Computed values

Within r2SCAN0, Cu2AgAsSO3 (space group Cm, #8) is found to have a calculated minimum direct band gap of 2.323 eV.